Calculated properties

Q: What does r²SCAN+rVV10 give for the band of the O-H stretch of hydrogen-bonded OH bonded to Si (the higher in wavenumber of 2 such; one mode per cell) at the reacting site after the step Al-O-H* + Hf(NMe2)4 → Al-O-Hf(NMe2)3* + HNMe2 (earlier: AlMe3 monomer binds at O-H and loses Me as CH4, then H2O replaces the grafted group's Me with OH, releasing CH4 (twice)) on hydroxylated α-cristobalite SiO2(101) (single silanols, 4.9 OH/nm²) (1.6 nm² cell) (remark: such values missed their lab check in r2SCAN+rVV10; the product may have lower forms)?
A: The harmonic wavenumber is 3160 cm⁻¹ and the vibrational wavenumber in the harmonic approximation with hydrogen exchanged for deuterium is 2309 cm⁻¹.